Simulation summary

NbWGaC [Pm]; r2SCAN; mean distance from the W site to its 3 nearest neighbours 2.120 Å